Computed values

Formula & Symmetry & Case & Theory & Remark & Result \\
\hline
the gas-phase ion-pair formation e⁻ + Ru(CO)4(PH3) → Ru(CO)4⁻ + PH3⁺ + e⁻ & - & - & B2GP-PLYP-D3(BJ)//ωB97X-D3(BJ) & not checked against measurements & thermochemical threshold energy at 0 K 9.12 eV \\
ordered PtCd$_{0.5}$Zn$_{0.5}$ & P4/mmm, #123 & r2SCAN structure & HSE06 + Boltzmann transport with a constant mean free path & the same calculation in r2SCAN missed its lab check & apparent carrier density from the size of the mean Hall coefficient at 295 K 4.86 ×10²² cm⁻³; Hall mobility at 295 K per nm of mean free path 1.07 cm²/(V s) \\
a parallel bilayer of H-MoTe2 in AbA BcB stacking & - & at -4% biaxial strain, sites lettered from the bottom, anions in capitals & HSE06 on r2SCAN+rVV10 geometries & not checked against measurements & computed band gap 1.29 eV \\
amorphous SiO2 with 4.1 OH per nm² & - & reaction [C4H10O2Si]H* + MoO2Cl2 → [C4H10O2Si]MoO2Cl* + HCl at a full inhibitor layer of butyltrihydroxysilane (bound by Si(nBu)(OH)3 + H* → SiC4H11O2* + H2O; 2.8 per nm²), less one molecule per cell,, 1.45 nm² cell, gas at 10 Pa & transition-state theory on optB88-vdW//r2SCAN+rVV10 & not checked against measurements; an unconfirmed saddle; one patch of a glass that a learned potential made; the slab has a lower form; with estimated vibrations & log10 of the rate constant of the reaction from the adsorbed state in s⁻¹ (400 °C) 8.1 \\
isolated system of one neutral mercury atom and one neutral bismuth atom & - & lowest electronic state found, relative to the separate atoms & scalar-relativistic ωB97M-V & not checked against measurements; lacks spin-orbit coupling, which matters here & interaction energy (2 Å apart) 6.178 eV; interaction energy (2.2 Å apart) 2.611 eV; interaction energy (2.4 Å apart) 1.157 eV; interaction energy (2.6 Å apart) 0.444 eV; interaction energy (2.8 Å apart) 0.104 eV; interaction energy (3 Å apart) -0.030 eV \\
amorphous In-Ga-Zn oxide (In:Ga:Zn = 1:1:2) & - & 36 Zn atoms, defect-free, quenched sample 5 & r2SCAN with semicore states & such values missed their lab check; a learned potential made the glass & mean size of the quadrupole coupling C_Q of ⁶⁷Zn (over all) 22.6 MHz; mean size of the quadrupole coupling C_Q of ⁶⁷Zn (over the 31 bonded to 4 O) 22.1 MHz; mean size of the quadrupole coupling C_Q of ⁶⁷Zn (over the 4 bonded to 5 O) 17.8 MHz \\
amorphous indium gallium zinc oxide with an atomic ratio of In:Ga:Zn = 2:1:1 & - & Zn atom (bonded to 4 O at 1.87 to 2.10 Å), defect-free, quenched sample 5 & r²SCAN & such values missed their lab check; a learned potential made the glass & quadrupole coupling C_Q of ⁶⁷Zn -21.5 MHz; field-gradient asymmetry η 0.72 \\
transition state of the gas-phase reaction Si(CH3)2(N(CH3)2)2 + SiH3NHSiH3 → Si(CH3)2(N(CH3)2)(N(SiH3)2) + HN(CH3)2 & - & singlet path; second reactant: a molecular model of an imide bridge; surface modeled: silicon nitride & ωB97X-D3(BJ) & - & Si-N distance (breaking bond) 1.95 Å; Si-N Mayer bond order (breaking bond) 0.69; H-N distance (breaking bond) 1.89 Å; H-N Mayer bond order (breaking bond) 0.07; Si-N distance (forming bond) 2.28 Å; Si-N Mayer bond order (forming bond) 0.43 \\
a-HfO$_2$ with a surface OH coverage of 6.7 per nm² & - & tetrakis(ethylmethylamido)hafnium adsorbed on a full inhibitor layer of trimethoxy(propyl)silane (bound by Si(nPr)(OMe)3 + H* → SiC5H13O2* + CH4O; 2.5 per nm²), less one molecule per cell,, 1.19 nm² cell & r2SCAN+rVV10 & crowded by its periodic images; one patch of a glass that a learned potential made & shortest distance from the molecule's H to the surface's Hf 3.42 Å; height of the precursor's Hf above the undisturbed layer's top heavy atom 1.8 Å; net Bader charge of the adsorbed molecule 0.02 e \\
InGaZnO$_4$ (amorphous, quench rate = 3 K/ps) & - & Zn atom (bonded to 4 O; to 5 O without the defect; 2.30 Å from the defect) at an O vacancy holding one H (charge +1; as H on metal; the missing O was bonded to 1 In, 1 Ga and 2 Zn; nearest metals Zn at 1.8 Å, In at 2.2 Å, Zn at 2.3 Å, Zn at 3.0 Å and Ga at 3.1 Å) & LAK on r2SCAN geometries & such values missed their lab check; a learned potential made the glass & quadrupole coupling C_Q of ⁶⁷Zn 20.3 MHz \\
bis(1-dimethylamino-2-propoxo)nickel adsorbed on bare Cu(111) & - & coverage 0.67 per nm², intact & r2SCAN+rVV10 & partly dissociated, with a bond stretched by over 18% & shortest bond from adsorbate Ni to surface Cu 2.41 Å; shortest bond from adsorbate N to surface Cu 2.27 Å; shortest bond from adsorbate O to surface Cu 1.97 Å; largest change in Ni-N bond length on adsorption 1.887 Å; largest change in Ni-O bond length on adsorption 0.062 Å; largest change in C-O bond length on adsorption 0.026 Å \\
Ti-doped tetragonal ZrO$_2$ (P42/nmc) with 37.5% of the cation sites substituted & - & stress-free, one quasi-random Zr20Ti12O64 cell & r2SCAN+rVV10 & not checked against measurements; the tetragonal cell is distorted, and is tetragonal only on average & Hill bulk modulus 184 GPa; Hill shear modulus 60 GPa \\
[NbO(OH)4(H2O)]- in aqueous media & - & dist. oct., spin mult. 1 & ωB97M-V/SMD//B3LYP-D4 with no outer waters & - & HOMO energy -10.096 eV; LUMO energy (may be a diffuse state) 0.737 eV; continuum solvation energy -361.4 kJ/mol; dipole moment (about the center of mass) 12.19 D \\
Mo3CoB3 & Cmcm & r2SCAN structure, axes a < b < c & LAK & - & mean Fermi velocity 3.21 ×10⁵ m/s \\
TiO$_2$ in the rutile structure with Ge occupying 1 of the Ti sites in 8 formula units & - & (101) film clamped to the lattice of RuO2, space group P-1, the ideal rutile cell's axes, single domain at 0 K and fixed strain & LDA & the same calculation in r2SCAN+rVV10 missed its lab check; undoped rutile TiO2 comes out much too soft & mean static permittivity 130; static permittivity normal to the film 146; static permittivity along a 146; static permittivity along b 111; static permittivity along c 133 \\
rhombohedral germanium monotelluride & - & silver at the germanium position, with the pure elements as reservoirs & rev-vdW-DF2 with HSE06 band edges & not checked against measurements & formation energy with Fermi level in mid gap 0.00 eV; most stable charge with Fermi level in mid gap -1 e \\
HBr on clean Pt(111) & - & coverage 0.94 per nm², reacted: split into Br (on Pt) and H (on Pt), 1 Br-H bond opened & r2SCAN+rVV10 & - & net Bader charge on the adsorbate's original atoms -0.12 e; work function change on adsorption -0.33 eV \\
bare Mo(110) vs. a-SiO$_2$ (4.1 OH/nm²) & - & initial uptake of tricarbonyl(cycloheptatriene)molybdenum after the inhibitor bis(dimethylamino)dimethylsilane (100 Pa; a layer with a one-molecule gap in each cell wherever it stays), precursor at 10 Pa & transition-state theory on r2SCAN+rVV10 (no better than guessing on published processes) & this method missed its lab check on sticking probabilities; first steps on ideal surfaces, not a film's selectivity; one patch of a glass that a learned potential made; the limits are for a further step that takes 1 s or no time; the slab has a lower form; this approach missed its lab check on selectivity; uptake on Mo(110) may be too high; uptake on SiO2 is rough & lower limit of log10 of the uptake rate on Mo(110) over that on SiO2 (150 °C) 15.1; lower limit of log10 of the uptake rate on Mo(110) over that on SiO2 (250 °C) 13.2; lower limit of log10 of the uptake rate on Mo(110) over that on SiO2 (350 °C) 11.9; upper limit of log10 of the uptake rate on Mo(110) over that on SiO2 (150 °C) 17.3; upper limit of log10 of the uptake rate on Mo(110) over that on SiO2 (250 °C) 16.6; upper limit of log10 of the uptake rate on Mo(110) over that on SiO2 (350 °C) 14.6 \\
the reaction SiH3Cl* → SiH2Cl* + H* on Si-terminated IrSi(011) (axes b < a < c) & - & - & r2SCAN+rVV10//rev-vdW-DF2 & not checked against measurements & reaction energy (each species adsorbed separately) -1.98 eV \\
Be-doped wurtzite Al$_{0.75}$Sc$_{0.25}$N with 18.8% cation substitution and compensating N vacancies on 6.25% of N sites & - & stress-free, one quasi-random Al27Sc12Be9N45 cell & LDA & not checked against measurements & lattice constant a 3.228 Å; lattice constant c 4.719 Å \\
product-side complex on the gas-phase ligand-exchange pathway from AlF3 + AlCl3 to AlClF2 + AlCl2F & - & calculated as a singlet & r2SCAN-D4//ωB97X-D3(BJ) & not checked against measurements & enthalpy at 298 K relative to the separated reactants -199.9 kJ/mol \\
amorphous indium gallium zinc oxide with an atomic ratio of In:Ga:Zn = 2:3:1 & - & H atom (neighbours Ga at 1.54 Å (which has 3 O), Ga at 1.92 Å (4 O); nearest O at 2.38 and 2.50 Å) at interstitial H (charge -1; as H on metal; nearest metals Ga at 1.5 Å, Ga at 1.9 Å, Ga at 3.1 Å, Ga at 3.6 Å and In at 3.8 Å) & r²SCAN & such values missed their lab check, which had only other elements; a learned potential made the glass; usually not the lowest form at this charge; includes a lasting rearrangement of the glass & quadrupole coupling C_Q of ²H 0.096 MHz; field-gradient asymmetry η 0.17 \\
gaseous NbFCl3⁻ & - & triplet, anion of: trichlorofluoroniobium & B2GP-PLYP-D3(BJ)//ωB97X-D3(BJ) & the singlet is spin-contaminated, so the true gap is probably about twice this & electronic energy of the singlet relative to the triplet 0.37 eV \\
hydrogenated amorphous silicon carbide (SiC:H) with 42% H (modelled as Si40C44H60) & - & one Xe atom, at one cell's bottleneck, in a ring of 14 Si and 11 C atoms, centred 1.14 Å from the nearest atom of the undisturbed glass, closest contact Xe to H 2.35 Å, at the transition state & r2SCAN+rVV10 & the glass is a bond-switching model & Bader charge of Xe 0.06 e; largest displacement of an atom of the glass 1.48 Å; strain energy of the glass 2.59 eV \\
wurtzite beryllia & - & zinc at the beryllium position, charge -2, no free-carrier scattering, 1e20 defects/cm³ & HSE06 (partly with r2SCAN force constants) + T-matrix and Boltzmann transport & the same calculation in r2SCAN missed its lab check on dopants that give free carriers; the defect's scattering is probably a little low & mean phonon-defect scattering rate (3 THz) 14 ns⁻¹; mean phonon-defect scattering rate (4 THz) 430 ns⁻¹; mean phonon-defect scattering rate (6 THz) 130 ns⁻¹; mean phonon-defect scattering rate (8 THz) 240 ns⁻¹; mean phonon-defect scattering rate (12 THz) 200 ns⁻¹; mean phonon-defect scattering rate (16 THz) 250 ns⁻¹ \\
an isolated pair of neutral Ne and Bi atoms & - & lowest electronic state found, classical scattering by the repulsive part of the potential, by centre-of-mass energy & scalar-relativistic LDA & not checked against measurements & momentum-transfer cross section (at 100 eV) 3.76 Å²; momentum-transfer cross section (at 300 eV) 2.30 Å²; momentum-transfer cross section (at 1000 eV) 1.17 Å²; momentum-transfer cross section (at 3000 eV) 0.576 Å² \\
AlSb & F-43m & B on Al's site, with the pure elements as reservoirs & rev-vdW-DF2 with HSE06 band edges & not checked against measurements & formation energy with Fermi level in mid gap 1.85 eV; most stable charge with Fermi level in mid gap 0.00 e \\
germanium dangling bond with two Ge neighbors and one O neighbor, near the interface between Ge(001) and HfO$_2$ & - & 0.4 Å into the Ge from interface 2, the lower (001) face of Ge against HfO2, total charge 0, reaction: Ge• + H2 → Ge-H + H & RPBE & one path at one site in one model; the released atom ends up bonded, not free; not checked against measurements & reaction energy from separated reactants to separated products 1.91 eV \\
hydrogen-passivated Si(100)-2×1 surface with one hydrogen atom on each dimer atom & - & etch step (*Si)2(*SiH)SiF + HF(g) + H2O(g) → (*Si)2SiF2 + *SiH2 + H2O(g) (HF breaking the Si-Si dimer bond, with H2O as the proton's relay; doped with As; As in place of a subsurface Si, two bonds from the site), 1.18 nm² cell & RPBE//r2SCAN+rVV10 & r2SCAN+rVV10 missed its lab check on barriers; a higher saddle may lie on the way; a state is metallic, and so sensitive to the k-mesh; for very heavy doping, and the dopant's effect is uncertain by about 0.1 eV; the saddle covers only part of the step & activation barrier (from the adsorbed state) 1.48 eV; transition-state energy (relative to the separated reactants) 1.16 eV; reverse barrier (from the adsorbed products) 1.97 eV \\
alpha-aluminum oxide & R$\bar{3}$c, #167 & carbon in an interstitial position, charge +4, atom: C with 4 O at 1.37 to 1.43 Å and 2 Al at 2.18 to 2.24 Å, part of the defect & PBEsol ΔSCF on r2SCAN geometries & such values missed their lab check; metastable, as the same atoms form a lower defect; less sure, as charge may have moved towards the hole & core-level C 1s binding-energy shift (relative to C on Al's site at charge +1) 2.35 eV \\
the reaction CF2O* → CF2* + O* on Ir(111) & - & - & RPBE//rev-vdW-DF2 & the reactant is unbound in this method, so this means little & activation barrier from the adsorbed reactant 0.76 eV \\
Ru(dmbd)(CO)3 adsorbed on Ru(0001) & - & dmbd: 2,3-dimethylbutadiene & detailed balance with unit sticking on optB88-vdW//rev-vdW-DF2 & the same calculation in rev-vdW-DF2 missed its lab check on binding energies; a ligand is bound by another atom than usual; some starts fell apart, so it may be short-lived & log10 of the desorption rate constant in s⁻¹ (200 °C) -18.6; log10 of the desorption rate constant in s⁻¹ (300 °C) -11.9; log10 of the desorption rate constant in s⁻¹ (400 °C) -7.1 \\